DFT results

At the DFT (r2SCAN) level, intermetallic Mg3Ni4Al2 (space group P-3m1) shows a mass per unit volume of 5.00 g/cm³, an energy relative to competing phases of 92 meV per atom, a cohesive energy of 3.74 eV per atom and a D(E_F) of 0.39 per eV per atom.